Computed values

SrPb5Te6 in C2/m was studied in r²SCAN (remark: without LO-TO splitting), where its highest-frequency Γ mode without LO–TO splitting equals 123 cm-1. CsLaIn2I6 in R3 was studied in r²SCAN (remark: without LO-TO splitting), where its highest-frequency Γ mode without LO–TO splitting equals 126 cm-1. the rubidium sodium phosphide Rb2NaP in P63/mmc, hexagonal (-1.5% biaxial strain parallel to (0001)) was studied in HSE (remark: without LO-TO splitting), where its highest-frequency Γ mode without LO–TO splitting equals 182 cm-1. Within rVV10, the francium zinc arsenide Fr4ZnAs2 in R-3m, rhombohedral (remark: without LO-TO splitting) is found to have a highest-frequency Γ mode without LO–TO splitting of 296 cm-1. Within r²SCAN, Pt5Al intermetallic in Cmmm, orthorhombic (remark: without LO-TO splitting) is found to have a highest-frequency Γ mode without LO–TO splitting of 245 cm-1. the strontium silver lead sulfide SrAg2PbS4 in I-42m, tetragonal (uniaxial strain ε = +0.75% along [100]) was studied in PET-MAD-S 1.6 (machine-learned potential) (remark: without LO-TO splitting), where its highest-frequency Γ mode without LO–TO splitting equals 313 cm-1. Within GGA-PBEsol, ordered Mg0.75Zn0.25O in C2/m, monoclinic (under 6 GPa) (remark: without LO-TO splitting) is found to have a highest-frequency Γ mode without LO–TO splitting of 573 cm-1. Within r²SCAN, Na3MoO3F3 in R3, rhombohedral (-4.5% biaxial strain parallel to (0001)) (remark: without LO-TO splitting) is found to have a highest-frequency Γ mode without LO–TO splitting of 939 cm-1. Within GGA-PBEsol, Al4NP3 in P-4m2 (remark: without LO-TO splitting) is found to have a highest-frequency Γ mode without LO–TO splitting of 529 cm-1. Within HSE, the iridium palladium germanide IrPdGe4 in P4/mmm, tetragonal (remark: without LO-TO splitting) is found to have a highest-frequency Γ mode without LO–TO splitting of 217 cm-1. Within HSE, Sr2CoO3 in Immm (remark: without LO-TO splitting) is found to have a highest-frequency Γ mode without LO–TO splitting of 557 cm-1. Within SevenNet-0 (machine-learned potential), the silver cadmium aluminum sulfide AgCdAlS3 in Cm, monoclinic (remark: without LO-TO splitting) is found to have a highest-frequency Γ mode without LO–TO splitting of 436 cm-1. Within PET-OMat-S+D3(BJ) (machine-learned potential), the lithium strontium gold oxide LiSr2AuO4 in P4/mmm, tetragonal (remark: without LO-TO splitting) is found to have a highest-frequency Γ mode without LO–TO splitting of 604 cm-1. TiNbNi2Zn2 in P-3m1 was studied in PET-OMat-S (machine-learned potential) (remark: without LO-TO splitting), where its highest-frequency Γ mode without LO–TO splitting equals 314 cm-1. Within SevenNet-0 (machine-learned potential), SrLi2 intermetallic in P6/mmm, hexagonal (remark: without LO-TO splitting) is found to have a highest-frequency Γ mode without LO–TO splitting of 229 cm-1. Within GGA-PBEsol, MgZrN2 in R-3m (remark: without LO-TO splitting) is found to have a highest-frequency Γ mode without LO–TO splitting of 627 cm-1. Cd3Zn2S4Se in R3m, rhombohedral (uniaxial strain ε = -0.5% along [11-20]) was studied in HSE (remark: without LO-TO splitting), where its highest-frequency Γ mode without LO–TO splitting equals 331 cm-1. chalcopyrite AgAlS2 in I-42d, tetragonal (uniaxial strain ε = +1% along [001]) was studied in GGA-PBEsol (remark: without LO-TO splitting), where its highest-frequency Γ mode without LO–TO splitting equals 435 cm-1. the yttrium cobalt phosphide YCo2P2 in I4/mmm, tetragonal (-0.8% biaxial strain parallel to (100)) was studied in SevenNet-l3i5 (machine-learned potential) (remark: without LO-TO splitting), where its highest-frequency Γ mode without LO–TO splitting equals 383 cm-1. Within r²SCAN, CsIF6 in R-3 (-2% biaxial strain in the (10-10) plane) (remark: without LO-TO splitting) is found to have a highest-frequency Γ mode without LO–TO splitting of 566 cm-1. Sr3Ga3Ge2SbO14 in P321, trigonal ((0001) plane strained biaxially by +3%, remaining dimensions unchanged) was studied in r²SCAN (remark: without LO-TO splitting), where its highest-frequency Γ mode without LO–TO splitting equals 801 cm-1. Zr2AuGa intermetallic in Cmmm, orthorhombic was studied in PET-OMat-S (machine-learned potential) (remark: without LO-TO splitting), where its highest-frequency Γ mode without LO–TO splitting equals 220 cm-1. PbMg3SSe3 in Pmm2, orthorhombic was studied in GGA-PBEsol (remark: without LO-TO splitting), where its highest-frequency Γ mode without LO–TO splitting equals 312 cm-1. TiNiAg intermetallic in I4mm, tetragonal was studied in GGA-PBEsol (remark: without LO-TO splitting), where its highest-frequency Γ mode without LO–TO splitting equals 268 cm-1. the magnesium cadmium zinc oxide MgCd2Zn4O7 in Cm, monoclinic (-0.5% biaxial strain parallel to (001)) was studied in r²SCAN (remark: without LO-TO splitting), where its highest-frequency Γ mode without LO–TO splitting equals 554 cm-1. Zr2PtRuSi2 in Pmn21 was studied in r²SCAN (remark: without LO-TO splitting), where its highest-frequency Γ mode without LO–TO splitting equals 384 cm-1. Within r²SCAN, NbZn2Ga intermetallic in P4/mmm, tetragonal (remark: without LO-TO splitting) is found to have a highest-frequency Γ mode without LO–TO splitting of 252 cm-1. Within r²SCAN, PbSnSeS in Pmm2, orthorhombic (+2% biaxial strain parallel to (100)) (remark: without LO-TO splitting) is found to have a highest-frequency Γ mode without LO–TO splitting of 212 cm-1. Within MACE-MPA-0 (machine-learned potential), RuCuAl intermetallic in Cmcm, orthorhombic (remark: without LO-TO splitting) is found to have a highest-frequency Γ mode without LO–TO splitting of 350 cm-1. Within GGA-PBEsol, KTlH2Br4 in I422, tetragonal (in the unit cell of KTlH2Cl4) (remark: without LO-TO splitting) is found to have a highest-frequency Γ mode without LO–TO splitting of 1098 cm-1. InAl4As2Sb3 in Cm, monoclinic (uniaxial strain ε = -2% along [010]) was studied in r²SCAN (remark: without LO-TO splitting), where its highest-frequency Γ mode without LO–TO splitting equals 348 cm-1. Within GGA-PBEsol, the cesium sodium lithium selenide Cs2NaLiSe2 in P-4m2, tetragonal (remark: without LO-TO splitting) is found to have a highest-frequency Γ mode without LO–TO splitting of 273 cm-1.